First-principles data

Compound  Space group  Case  Theory  Remark  Result
gas-phase reaction Rh2Cl2(CO)4 → Rh2Cl2(CO)3 + CO  -  -  a collision-limit estimate on ωB97M(2)//PBE0-D3(BJ) with Lindemann falloff  not checked against measurements  upper bound on the rate constant as log10(k/s⁻¹), 300 °C, 100 Pa N$_2$ -1.8
CH$_3$CH$_2$I adsorbed on the MeCp-precovered Rh(111) surface (1.9 MeCp/nm²)  -  A = 1.57 nm²  RPBE//rev-vdW-DF2  the same calculation in rev-vdW-DF2 missed its lab check on clean surfaces  adsorption energy E$_{ads}$ (negative = bound) 0.14 eV
GaAl3P4  P-43m  Ge on Al's site, an ordered alloy  r2SCAN with HSE06 band edges  this method missed its lab check  most positive thermodynamically stable charge state 1 e; minimum stable charge q$_{min}$ 0.00 e
gas-phase abstraction Si(CH3)3(N(CH3)2) + CF3 → Si(CH3)3(N(CH2)(CH3)) + CHF3  -  -  ωB97X-D3(BJ)  -  doublet TS entropy relative to isolated reactants (T = 298 K, p = 1 bar) -162.2 J/(mol K); change in zero-point energy on going from the free reactants to the doublet transition state -9.2 kJ mol⁻¹
Si dangling bond bonded to three C atoms near the interface between nitrided SiO$_2$ and the polar faces of 4H-SiC  -  0.7 Å into the 4H-SiC from interface 1, the Si face, (0001), of 4H-SiC against nitrided SiO2, total charge 0, reaction: Si-H + HCl → Si-Cl + H2  r2SCAN + harmonic transition-state theory  one path at one site in one model; only H's modes are counted; no tunnelling; not checked against measurements  ratio of forward rate constants for H and D, k$_f$(H)/k$_f$(D), at 125 °C 2.7; ratio of forward rate constants for H and D, k$_f$(H)/k$_f$(D), at 400 °C 2.0
Al diffusion along the symmetrical [1$\bar{1}$0] tilt boundary (Σ = 3, (112) boundary plane) in face-centred cubic Ir  -  -  RPBE  the same calculation in r2SCAN missed its lab check  activation energy for diffusion along [1$\bar{1}$0] (including any defect formation energy) 2.68 eV; activation energy for diffusion along [11$\bar{1}$] (including any defect formation energy) 2.93 eV
a-Ga-Zn-O (cation ratio Ga:Zn = 1:1)  -  H atom (neighbours Zn at 1.67 Å (which has 3 O), Zn at 1.82 Å (3 O); nearest O at 2.52 and 2.82 Å) at an O vacancy holding one H (charge 0; as H on metal; the missing O was bonded to 1 Ga and 3 Zn; nearest metals Zn at 1.8 Å, Zn at 1.9 Å, Ga at 1.9 Å, Ga at 2.9 Å and Zn at 3.0 Å)  HSE06 on r2SCAN geometries  not checked against measurements; a learned potential made the glass; it may ionize in a larger cell; this form is never the stable one in HSE06  ¹H isotropic hyperfine coupling constant 157 MHz; ¹H hyperfine interaction along the principal axis of weakest coupling 152 MHz; ¹H HFCC (intermediate-magnitude principal component) 154 MHz; ¹H hyperfine coupling tensor principal component (largest in magnitude) 166 MHz
SiHCl2 adsorbed on Si-terminated tetragonal WSi2(112) precovered with 4.8 CH3 per nm²  -  1.24 nm² cell  optB88-vdW//rev-vdW-DF2  the same calculation in rev-vdW-DF2 missed its lab check on clean surfaces; the surface itself rearranges; the layer rearranges into a higher form than its reference, and a lower one may exist; an adsorbed state may be short-lived  weakening of adsorption relative to the clean surface (positive if weaker) 0.80 eV